First-principles data

rev-vdW-DF2 predicts that Cl₂HTb (P6₃/mmc) (remark: 4f moments left out) has an areal magnetization of an isolated monolayer of 0 μB per nm².